CuOSSc (space group No. 129) by PBEsol → static dielectric constant κ 42